Within r2SCAN, an O vacancy with added NH near the interface of amorphous SiO2 on amorphous InGaZnO4 (at a depth of 2.2 Å in amorphous InGaZnO4 from interface 1) (remark: one site in one model; a lower structure may be missing; not checked against measurements) is found to have a BE vs. free NH radical (mid-gap EF in a-InGaZnO4, positive = bound) of 3.17 eV and a NH binding energy referenced to the isolated radical (EF at the conduction band edge EC of amorphous InGaZnO4, positive if favorable) of 4.68 eV.